Within r²SCAN+rVV10, GeH4 adsorbed on low-cristobalite SiO2(101) with a surface F density of 4.9 nm⁻² (coverage 0.61 per nm², intact) is found to have a min. nonbonded d(Ge···F), Ge in adsorbate, F in surface of 3.36 Å and a largest change in d(Ge–H) from the free to the adsorbed molecule of 0.006 Å.